First-principles data

Task: estimate the MACE-MPA-0 (machine-learned potential) result for nickel monoboride in Cmcm (shear strain of +4.5% between the [100] and [010] directions).
Answer: energy relative to the unstrained cell 6.210 meV/atom and shear stress 5.548 GPa